| Crystal | Case | Theory | Remark | E_b = (E_slab + n E_atom − E_cluster/slab)/n [eV] |
|---|---|---|---|---|
| cluster of 4 Nb atoms on the bare RuAl(110) surface | lowest-energy isomer identified, without surface reaction | DFT (PBEsol) | the same calculation in r2SCAN+rVV10 missed its lab check; the program warned about an electronic state | 7.19 |